Task: estimate the r2SCAN meta-GGA result for a (10-10)-oriented film of ScCoGe (approximately 11 Å thick, indexed in the unit cell of the ordered structure).
Answer: average DOS within approximately ±0.2 eV of the Fermi level 0.772 states/eV per atom

Task: estimate the LAK result for Hf2IrRhAs2 (No. 115).
Answer: average volume per atom 19.1 Å^3/atom